Computed values

At the ωB97X-D3(BJ) level, gaseous Nb(SiMe3)Cl4 (name: tetrachloro(trimethylsilyl)niobium) shows a Hirshfeld charge on the Nb atom of 0.61 e, a Hirshfeld charge on the trimethylsilyl ligand of 0.03 e, a least positive Hirshfeld charge on one Cl atom of -0.16 e and a most positive Hirshfeld charge on one Cl atom of -0.15 e.